Simulation summary

Task: estimate the HSE06 ΔSCF on r²SCAN+rVV10 geometries result for an I atom (bonded to In; one of 3 alike) of gaseous indium triiodide (InI3) (isolated molecule) (remark: its lab check passed, but lacked some of these elements).
Answer: I 3d5/2 BE (vs. E$_{vac}$, one-point calibration to experiment) 626.35 eV and I 3d5/2 core-electron binding energy shift (ΔCEBE) relative to I bound to H in an isolated HI molecule -1.21 eV

Q: What does r²SCAN give for an O atom (bonded to 2 In, 1 Ga and 1 Zn; 2.81 Å from the defect) at an O vacancy holding two H (charge 0; as two H on metals; the missing O was bonded to 1 In, 1 Ga and 2 Zn; nearest metals Ga at 1.9 Å, Zn at 2.1 Å, Zn at 2.1 Å, In at 2.4 Å and Zn at 3.3 Å) in non-crystalline In–Ga–Zn oxide with [In]:[Ga]:[Zn] = 2:1:3 (remark: not checked against measurements; a learned potential made the glass; with the core hole its sign may differ)?
A: The initial-state ΔBE(O 1s) vs. the O mean in the defect-free film is 0.17 eV and the change in the atom's initial-state O 1s binding energy on introducing the defect is 0.01 eV.